Simulation summary

According to TPSS, a neutral Si vacancy (11-fold site) in Ta2Ru3Si2 (space group R3m) (28-atom cell, from the pure elements) (remark: doubtful: it includes the strain energy of another functional's geometry) has a formation enthalpy of 5.2 eV.